[harmonic transition-state theory on optB88-vdW//rev-vdW-DF2] splitting of CHCC* into CH* and C2* on the RuAl(100) surface with aluminum as the outermost layer (remark: the same calculation in rev-vdW-DF2 missed its lab check on barriers): log10 of the forward rate constant in s⁻¹ (200 °C) = -8.0, log10 of the forward rate constant in s⁻¹ (300 °C) = -4.3, log10 of the forward rate constant in s⁻¹ (400 °C) = -1.7, log10 of the backward rate constant in s⁻¹ (300 °C, per site at unit coverages) = 3.1
[harmonic transition-state theory on rev-vdW-DF2] the reaction AlH2(N(CH3)2)* → AlH2* + N(CH3)2* on Al-terminated Al3Ta(110) (remark: this method missed its lab check on barriers): log10 of the forward rate constant in s⁻¹ (200 °C) = 3.2, log10 of the forward rate constant in s⁻¹ (300 °C) = 5.0, log10 of the forward rate constant in s⁻¹ (400 °C) = 6.2, log10 of the backward rate constant in s⁻¹ (300 °C, per site at unit coverages) = 9.1, log10 of the reaction probability per collision from the gas (300 °C) = 0.0
[harmonic transition-state theory on rev-vdW-DF2] loss of one H atom from adsorbed CH2CH(CH2)O to the Ir(211) surface, leaving CH2CH(CH)O* and H* (remark: this method missed its lab check on barriers): log10 of the forward rate constant in s⁻¹ (200 °C) = 5.6, log10 of the forward rate constant in s⁻¹ (300 °C) = 6.8, log10 of the forward rate constant in s⁻¹ (400 °C) = 7.7, log10 of the backward rate constant in s⁻¹ (300 °C, per site at unit coverages) = 2.7
[harmonic transition-state theory on rev-vdW-DF2] dissociation of adsorbed CH2C(O)CHC(CH2)O into adsorbed CH2C(O)CHC(CH)O and H on I-precovered Rh(111) (3.0 I atoms per nm²), 1.01 nm² surface supercell (remark: this method missed its lab check on clean surfaces' barriers): log10 of the forward rate constant in s⁻¹ (200 °C) = 3.8, log10 of the forward rate constant in s⁻¹ (300 °C) = 5.6, log10 of the forward rate constant in s⁻¹ (400 °C) = 6.8, log10 of the backward rate constant in s⁻¹ (300 °C, per site at unit coverages) = 7.2
[harmonic transition-state theory on RPBE//rev-vdW-DF2] detachment of acac from BH in BHOC(CH3)(CHC(CH3)(O))* on Co(0001), with both fragments remaining adsorbed, acac: acetylacetonate: log10 of the forward rate constant in s⁻¹ (200 °C) = 0.8, log10 of the forward rate constant in s⁻¹ (300 °C) = 3.0, log10 of the forward rate constant in s⁻¹ (400 °C) = 4.5, log10 of the backward rate constant in s⁻¹ (300 °C, per site at unit coverages) = 6.8
[harmonic transition-state theory on RPBE//rev-vdW-DF2] the reaction CH3NH2* → CH3* + NH2* on Ni/Si-terminated NiSi(111): log10 of the forward rate constant in s⁻¹ (200 °C) = -0.8, log10 of the forward rate constant in s⁻¹ (300 °C) = 2.0, log10 of the forward rate constant in s⁻¹ (400 °C) = 4.0, log10 of the backward rate constant in s⁻¹ (300 °C, per site at unit coverages) = -10.2, log10 of the reaction probability per collision from the gas (300 °C) = -8.0
[harmonic transition-state theory on r2SCAN+rVV10//rev-vdW-DF2] the reaction RuO(CH2CHCHCH2)* → Ru(CH2CHCHCH2)* + O* on Ru(10-15) (remark: the same calculation in rev-vdW-DF2 missed its lab check on barriers; a bond is so stretched that an adsorbate may be little more than its pieces): log10 of the forward rate constant in s⁻¹ (200 °C) = 9.6, log10 of the forward rate constant in s⁻¹ (300 °C) = 10.1, log10 of the forward rate constant in s⁻¹ (400 °C) = 10.5
[harmonic transition-state theory on r2SCAN+rVV10//rev-vdW-DF2] breakdown of Ti(NH3)Br2 already adsorbed on N/Ti-terminated TiN(100) into TiBr2* and NH3* (remark: the same calculation in rev-vdW-DF2 missed its lab check on barriers): log10 of the forward rate constant in s⁻¹ (200 °C) = 11.4, log10 of the forward rate constant in s⁻¹ (300 °C) = 11.6, log10 of the forward rate constant in s⁻¹ (400 °C) = 11.7, log10 of the backward rate constant in s⁻¹ (300 °C, per site at unit coverages) = 11.5